DFT results

Y4CoAg in C2/c, (010) surface, 12.1 Å film; MACE-MPA-0 (machine-learned potential); surface energy 0.59 J/m2
MoTiSi in #62; PBEsol; density of states within about 0.4 eV of the Fermi level 0.520 states/eV per atom
KAuCl₄(001) slab in P2₁/c, film thickness 6.0 Å; r²SCAN; surface energy 0.11 J/m2
Y<sub>4</sub>SeS<sub>2</sub> in #166, chlorine atom occupying a sulfur lattice site, 1 in 8; r2SCAN+SOC; substitution energy 1.76 eV
Cu<sub>3</sub>Mg<sub>2</sub>P in #194, gold atom occupying a magnesium lattice site, 1 in 12; r²SCAN; density of states within about 0.4 eV of the Fermi level 0.200 states/eV per atom
RhRu<sub>3</sub>(100) surface in #44, 6.7 Å film; HSEsol (remark: doubtful: it includes the strain energy of another functional's geometry); surface energy 3.75 J/m2
InNbTa in #107, neutral tantalum vacancy, 27-atom cell; PBEsol; density of states within about 0.4 eV of the Fermi level 0.847 states/eV per atom
AuBi₂Sm in P4/nmm; PBEsol; computed band gap 0.00 eV
In5Al in Cmmm, neutral Al vacancy, 36-atom cell; r2SCAN+SOC; density of states within about 0.4 eV of the Fermi level 0.438 states/eV per atom
ZrSnS2Se2 in Pmn21, sheet, 2 layers; rVV10; cleavage energy 0.38 J/m2
Ga<sub>2</sub>TeS in #164; r2SCAN+D3(BJ); hole mass (harmonic mean over directions) 0.371 m_e
VPdS2 in P-6m2, neutral V vacancy, 36-atom cell; HISS; density of states within about 0.4 eV of the Fermi level 0.264 states/eV per atom
AuMgCa<sub>2</sub>(110) surface in #123, 5.1 Å film; r2SCAN+SOC; computed band gap 0.00 eV
ZrCo<sub>2</sub>Si<sub>2</sub> in #139, cadmium atom occupying a zirconium lattice site, 1 in 5; HSE06; density of states within about 0.4 eV of the Fermi level 0.282 states/eV per atom
Al<sub>3</sub>Ir<sub>2</sub>La in #63, neutral iridium-on-aluminum antisite defect (9-fold site), 24-atom cell, from the pure elements; PET-OMat-S (machine-learned potential); formation energy 0.85 eV
InBa(001) surface in #63, 5.5 Å film; PBEsol; work function 2.46 eV